HSE06 on r2SCAN geometries run on amorphous Ga-Zn-O with Ga:Zn = 2:1, Zn atom (with a share of the trapped electrons; neighbours O at 1.98, 2.08 and 2.16 Å; H at 2.02 Å; nearest metal Ga at 2.60 Å; 1.64 Å from the defect) at an O vacancy with one H 2.0 Å away (charge -1; as H on metal; the missing O was bonded to 2 Ga and 2 Zn; the metals nearest to the vacant site are Ga at 1.5 Å, Zn at 1.6 Å, Ga at 2.0 Å, Zn at 2.7 Å and Zn at 2.8 Å) (remark: such values missed their lab check; a learned potential made the glass; metals trap two of the electrons) finished: quadrupole coupling C_Q of ⁶⁷Zn = -18.9 MHz, field-gradient asymmetry η = 0.48
HISS run on an O vacancy near the interface of amorphous ZrO2 on amorphous Al2O3, 5.2 Å into the amorphous Al2O3 from interface 1, total charge 0, reaction: the O vacancy + H2 → 2 H on its cations (remark: one path at one site in one model; not checked against measurements) finished: forward barrier = 0.57 eV, reverse barrier = 2.38 eV, reaction energy (final less initial state) = -1.81 eV
RPBE//rev-vdW-DF2 run on elementary step Pt(cod)(ads) → Pt(cyclo[CH2CH2CHCHCH2CHCHCH])(ads) + H(ads) on Pt(111), cod: 1,5-cyclooctadiene finished: activation barrier from the adsorbed reactant = 1.40 eV
harmonic transition-state theory on optB88-vdW//rev-vdW-DF2 run on the reaction CoCl2* → CoCl* + Cl* on Si-terminated CoSi2(111) precovered with 9.0 Cl per nm², 1.12 nm² cell (remark: the same calculation in rev-vdW-DF2 missed its lab check on clean surfaces' barriers; the saddle has no imaginary mode on a rigid slab; the surface itself rearranges; the layer rearranges into a higher form than its reference, and a lower one may exist; may include a further rebuilding of the surface; any barrier to entering the layer is left out; the saddle is mainly another motion than the bond's breaking) finished: log10 of the reaction probability per collision from the gas (300 °C, if the layer doesn't block it) = -4.1
r²SCAN run on m-hafnium oxide, complex formed by W on the Hf site and Ca on the Hf site, charge 0, atom: Ca with 7 O at 2.19 to 2.42 Å, part of the defect finished: Bader charge of Ca (ground state) = 1.57 e
r²SCAN run on GaN:As (P63mc, [As] = 2.7×10²¹ cm⁻³, 6.25% of N sites), regularly spaced neutral dopants, constrained to the pristine r2SCAN cell, no SO coupling (remark: not checked against measurements) finished: band velocity relative to the undoped band's (corrected for the array's band folding, conduction band, at the level that one electron per dopant would reach) = 0.99, spectral weight kept by the unfolded band (conduction band, at the level that one electron per dopant would reach) = 74 %, share of the band on As (conduction band, at the level that one electron per dopant would reach) = 0.6 %, share of the band on the replaced atom before doping (conduction band, at the level that one electron per dopant would reach) = 4.1 %
r²SCAN run on indium phosphide (F-43m, #216), phosphorus vacancy in the core of the 90° P-core Shockley partial, Burgers vector 1/6⟨112⟩, line along ⟨110⟩, glide plane (111), core structure: glide set, with the double-period reconstruction, one defect per 16.7 Å of line (remark: not checked against measurements; includes the potential of a charged line, which depends on the cell; a neighbour fills the vacancy at the core or in the bulk) finished: transition level above the bulk valence band (-1/-2, at the core) = 0.96 eV
r2SCAN+rVV10 run on tantalum adatom on molybdenum (100) (remark: this method missed its lab check on barriers; the slab's magnetism may be an artefact) finished: hopping diffusion barrier in the easiest direction = 1.202 eV, barrier for exchange with a surface atom = 1.520 eV
r2SCAN on HSE06 geometries run on w-aluminum nitride, Sb on the N site, charge +3, spin 3/2, about C3v symmetry, nucleus: N with 4 Al at 1.83 to 1.92 Å, 3.17 Å from the atom with the most spin, mean of 6 alike (remark: the ground state is unsure) finished: net spin on the atom (in its Voronoi cell) = 0.088 electrons
LAK ΔSCF on r2SCAN geometries run on amorphous In-Ga-Zn oxide (In:Ga:Zn = 3:1:1), Ga atom (with a share of the trapped electrons; neighbours O at 1.82, 1.87 and 1.94 Å; nearest metal In at 2.59 Å; 2.11 Å from the defect) at an O vacancy holding one H (charge -1; as H on metal; the missing O was bonded to 2 In, 1 Ga and 1 Zn; nearest metals Zn at 2.0 Å, Ga at 2.1 Å, In at 2.3 Å, In at 2.5 Å and In at 3.2 Å) (remark: not checked against measurements; a learned potential made the glass; it may ionize in a larger cell; metals trap two of the electrons, and in HSE06 such forms are almost never as stable as charge +1; without the cell's charged background, about 0.2 eV higher per unit of positive charge) finished: core-level Ga 2p binding-energy shift (relative to its element's mean in the defect-free film) = -0.98 eV
PBEsol ΔSCF on r2SCAN+rVV10 geometries run on clean (-111)-oriented monoclinic ZrO2 surface, surface O atom (bonded to 3 Zr, and to Zn of the adsorbate; 0.3 Å below the adsorbate-free surface's top heavy atom) beside the adsorbed product of the step ZnEt* → Zn* + Et* (earlier: ZnEt2 dissociates at its bond to Et), surface concentration Γ = 0.75 nm⁻² (remark: its lab check passed, but had no case like this; the product may have lower forms) finished: core-level O 1s binding energy (from the vacuum level of the adsorbate-free surface, calibrated to one measured line) = 535.49 eV, core-level O 1s binding-energy shift (relative to the substrate's own line) = 0.15 eV
HSE06 ΔSCF on r2SCAN+rVV10 geometries run on clean α-Al2O3(0001), F atom (in F3S; bonded to S; F-S 1.60 Å) of reacted SF4 (split into F3S (on O) and F (on Al)), surface concentration Γ = 0.73 nm⁻² (remark: its lab check passed, but had no case like this; other products may be lower) finished: core-level F 1s binding energy (from the vacuum level of the adsorbate-free surface, calibrated to one measured line) = 692.07 eV
ωB97M-V/SMD//B3LYP-D4 with 12 explicit outer waters run on [TiF(OH)2(H2O)3] species in an aqueous medium, spin-1/2 octahedral complex finished: total intrinsic atomic orbital charge on the outer waters = 0.01 e
r²SCAN run on zircon (ZrSiO4), Cd on the Si site (remark: this charge state isn't settled) finished: distance from the Cd atom to its nearest neighbour, O (charge +3) = 2.05 Å, displacement of the Cd atom from the lattice site (charge +3) = 1.78 Å
HSE06 on r2SCAN geometries run on amorphous In2O3 (a-In2O3), O atom (neighbours In at 2.11 Å (which has 6 O), In at 2.21 Å (5 O), In at 2.29 Å (5 O), In at 2.38 Å (4 O); 2.97 Å from the defect) at an O vacancy holding one H (charge -1; as H on metal; the missing O was bonded to 4 In; nearest metals In at 1.9 Å, In at 2.2 Å, In at 2.4 Å, In at 2.4 Å and In at 3.4 Å) (remark: such values missed their lab check; a learned potential made the glass; it may ionize in a larger cell; metals trap two of the electrons, and in HSE06 such forms are almost never as stable as charge +1; includes a lasting rearrangement of the glass) finished: quadrupole coupling C_Q of ¹⁷O = 2.08 MHz, field-gradient asymmetry η = 0.34
r²SCAN run on HZO (Pc, #7), complex formed by Y on the Zr site and F on the O site, atomically ordered alloy, global-minimum geometry for each charge state q (remark: not checked against measurements) finished: relaxation volume (charge 0) = 6.1 Å³, slope of the formation energy with tensile biaxial strain in the (001) plane (charge 0) = -99 meV/%, slope of the formation energy with tensile strain under uniaxial stress along [100] (charge 0) = -29 meV/%
r2SCAN ΔSCF run on a-In–Ga–Zn–O with cation ratio In:Ga:Zn = 1:1:2, O atom (of those within 4 Å) whose 1s level changes most at an O vacancy (charge +2) (remark: not checked against measurements; a learned potential made the glass; without the cell's charged background, about 0.2 eV higher per unit of positive charge; some sites aren't minima in HSE06; most sites include a lasting rearrangement of the glass) finished: core-level O 1s binding-energy shift (relative to its element's mean in the defect-free film, mean over 35 sites) = 0.33 eV, core-level O 1s binding-energy shift (relative to its element's mean in the defect-free film, lowest of 35 sites) = -0.94 eV, core-level O 1s binding-energy shift (relative to its element's mean in the defect-free film, highest of 35 sites) = 1.07 eV, core-level O 1s binding-energy shift (relative to its element's mean in the defect-free film, mean over the 3 sites where it's bonded to 1 Ga and 2 Zn) = 0.17 eV, core-level O 1s binding-energy shift (relative to its element's mean in the defect-free film, mean over the 5 sites where it's bonded to 1 Ga and 3 Zn) = 0.74 eV, core-level O 1s binding-energy shift (relative to its element's mean in the defect-free film, mean over the 3 sites where it's bonded to 2 In and 2 Zn) = 0.33 eV
r2SCAN+rVV10 run on amorphous SiO2 with 4.1 OH/nm², band of the rock of CH2 bonded to C and N (mixed with the rock of CH3 bonded to C; rock of CH3 bonded to N; the higher in wavenumber of 2 such; one mode per cell) at the reacting site before the step O-H* + (O)2Hf(NEtMe)2* → (O)3Hf(NEtMe)* + HNEtMe (earlier: Hf(NEtMe)4 binds at O-H and loses NEtMe as HNEtMe, then the grafted group loses NEtMe as HNEtMe to another O-H), computational cell 1.5 nm² in area (remark: one small patch, and a learned potential made the glass) finished: share of the named motion in the band = 29 %
r2SCAN+rVV10 run on amorphous Hf2Si2O5N2, one triplet O2 molecule, at one cell's lowest site, centred 2.42 Å from the nearest atom of the undisturbed glass, closest contact O to Hf 2.28 Å, at rest (remark: a learned potential made the glass; the search can miss sites where the gas takes an electron or reacts; the gas is partly an ion, which semilocal DFT favours; some of the gas's spin passes to the glass) finished: Bader charge of the molecule = -0.60 e, share of the free molecule's spin that stays on it = 0.62, bond length in the molecule = 1.298 Å, largest displacement of an atom of the glass = 0.20 Å, strain energy of the glass = 0.57 eV
TASK run on tantalum substituting for hafnium near the interface of amorphous HfO2 on amorphous SiO2, 0.1 Å from interface 2 in a-HfO2, coordinated by 7 O (remark: one site in one model; includes a wider rearrangement of the stack; the same calculation in HSE06 missed its lab check) finished: transition level above valence band of amorphous HfO2 (+1/-1) = 3.84 eV
HSE06 on r2SCAN geometries run on a-In–Ga–Zn–O with cation ratio In:Ga:Zn = 1:3:6, Zn atom (bonded to 3 O; to 4 O without the defect; 1.55 Å from the defect) at an O vacancy with one H 3.6 Å away (charge -1; as H on metal; the missing O was bonded to 4 Zn; the metals nearest to the vacant site are Zn at 1.6 Å, In at 1.6 Å, Zn at 1.9 Å, Zn at 3.3 Å and Zn at 3.5 Å) (remark: such values missed their lab check; a learned potential made the glass; metals trap two of the electrons, and in HSE06 such forms are almost never as stable as charge +1) finished: quadrupole coupling C_Q of ⁶⁷Zn = -26.2 MHz
HSE06 on r2SCAN+rVV10 geometries run on 2H-MoTe2 (P63/mmc) with 6.25% of the Te atoms replaced by O (1.6×10²¹ cm⁻³), bulk layered structure, periodically repeated neutral impurities, r2SCAN+rVV10 lattice of the pure host, spin-orbit coupling not included (remark: not checked against measurements) finished: number of free carriers per dopant in the host's bands = 0.00, calculated band gap of the undoped host = 1.180 eV
PBEsol on rescaled r2SCAN geometries run on AlTi2C (P63/mmc, #194), one P atom captured by the C monovacancy (remark: not checked against measurements) finished: log10 of the vacancies per host atom needed to trap half of the P (100 °C) = -22.4, log10 of the vacancies per host atom needed to trap half of the P (400 °C) = -12.3, log10 of the vacancies per host atom needed to trap half of the P (800 °C) = -7.6
HSE run on rutile germanium dioxide (P42/mnm, #136), complex formed by an O-site vacancy and Ga on the Ge site, charge 0, spin 1/2, about Cs symmetry, nucleus: O with 3 Ge at 1.86 to 1.91 Å, 1.91 Å from the atom with the most spin (remark: this charge is never the stable one) finished: principal ¹⁷O hyperfine value (smallest in size) = -44.8 MHz, principal ¹⁷O hyperfine value (middle in size) = -44.9 MHz, principal ¹⁷O hyperfine value (largest in size) = -68.5 MHz, core-polarization part of the isotropic ¹⁷O hyperfine coupling = 5.54 MHz
r2SCAN+rVV10//rev-vdW-DF2 run on rhodium (100) surface with adsorbed CH, slab area 1.16 × 10⁻¹⁴ cm² per cell finished: mean formation energy per adsorbate (10.3 per nm², against CH4(g) and H2(g)) = 0.77 eV, mean formation energy per adsorbate (12.0 per nm², against CH4(g) and H2(g)) = 0.99 eV, mean formation energy per adsorbate (13.8 per nm², against CH4(g) and H2(g)) = 1.20 eV
r2SCAN+rVV10 run on MFM capacitor at V = 0 (film: Pca21 Hf0.5Zr0.5O2 (001), both electrodes: TiN (111) with Ti termination), 8 cation planes thick, ordered alloy, rock-salt TiN strained to fit the film, single domain, polarization counted from cubic fluorite, with Ge in place of all the outermost cations at its top interface, polarized away from the top interface, at the interface that the polarization points away from (remark: not checked against measurements; an interface reacted; the film became distorted at an interface; the film reconstructed here) finished: distance from the film's outermost cations to the electrode's first plane = 2.48 Å, buckling of the electrode's first plane = 0.22 Å, Bader charge of the nearer half of the electrode = 9.99 e/nm², mean Bader charge of the film's outermost O = -1.27 e, greatest height of the film's O beyond its outermost cations = 1.47 Å
transition-state theory with Eckart tunneling on PW6B95-D3(BJ)//ωB97X-D3(BJ) run on gas-phase reaction Al(N(CH3)2)3 + PH3 → Al(N(CH3)2)2(PH2) + HN(CH3)2 (remark: the same calculation in ωB97M-V missed its lab check on rates) finished: log10 of the rate constant in cm³ molecule⁻¹ s⁻¹ (100 °C, high-pressure limit) = -21.5, log10 of the rate constant in cm³ molecule⁻¹ s⁻¹ (200 °C, high-pressure limit) = -19.7, log10 of the rate constant in cm³ molecule⁻¹ s⁻¹ (300 °C, high-pressure limit) = -18.5, log10 of the rate constant in cm³ molecule⁻¹ s⁻¹ (400 °C, high-pressure limit) = -17.7
r²SCAN run on amorphous In-Zn-O with In:Zn = 1:3, O atom (bonded to 2 In and 2 Zn; 3.73 Å from the defect) at an O vacancy holding one H (charge -1; as H on metal; the missing O was bonded to 3 In and 1 Zn; nearest metals Zn at 1.8 Å, In at 1.9 Å, Zn at 2.0 Å, In at 2.8 Å and In at 3.7 Å) (remark: such values missed their lab check; a learned potential made the glass; it may ionize in a larger cell; metals trap two of the electrons, and in HSE06 such forms are almost never as stable as charge +1; includes a lasting rearrangement of the glass) finished: quadrupole coupling C_Q of ¹⁷O = -1.97 MHz, field-gradient asymmetry η = 0.47
optB88-vdW//rev-vdW-DF2 run on loss of one O atom from adsorbed RuOF4 to the Ru(0001) surface, leaving RuF4* and O*, at a boron precoverage of 23.6 atoms per nm², slab area 1.02 × 10⁻¹⁴ cm² per cell (remark: the same calculation in rev-vdW-DF2 missed its lab check on clean surfaces' barriers; it may split as it lands; the layer has a lower arrangement that the search missed; the surface itself rearranges; the layer rearranges into a higher form than its reference, and a lower one may exist; the search may have missed a lower arrangement of the layer; further bonds break past the saddle) finished: activation barrier from the adsorbed reactant = 0.21 eV
transition-state theory with Eckart tunneling on PW6B95-D3(BJ)//ωB97X-D3(BJ) run on the gas-phase insertion Ti(CH3)2Cp2 + SiF2 → Ti(SiF2CH3)(CH3)Cp2 (remark: the same calculation in ωB97M-V missed its lab check on rates; may be far slower at low pressure) finished: log10 of the rate constant in cm³ molecule⁻¹ s⁻¹ (100 °C, high-pressure limit) = -14.5, log10 of the rate constant in cm³ molecule⁻¹ s⁻¹ (200 °C, high-pressure limit) = -14.7, log10 of the rate constant in cm³ molecule⁻¹ s⁻¹ (300 °C, high-pressure limit) = -14.8, log10 of the rate constant in cm³ molecule⁻¹ s⁻¹ (400 °C, high-pressure limit) = -14.8
r2SCAN+rVV10 run on (110) surface of NiF2, reaction NiBr* + F* → Ni vacancy + NiFBr(g) at a top Ni atom (originally bonded to 5 F), periodic surface cell, 1.20 nm² in area (remark: not checked against measurements; a state may be metastable) finished: desorption energy of the etch product = 4.93 eV
PBE0-D3(BJ)/SMD//B3LYP-D4 run on OH⁻ attack on the Si-C bond of SiF3-CH=CH2 in water, a cluster model of pristine or plasma-treated low-k dielectric, 3 additional explicit water molecules, 1 M etchant, associative mechanism (remark: this method missed its lab check; no saddle was found, so a constrained structure stands in for it; in ωB97M-V/SMD it lies below a neighboring minimum, so is no barrier from that side) finished: Gibbs energy of the first transition state relative to the separated reactants (Si-O forms and H transfer, 25 °C) = 34.9 kJ/mol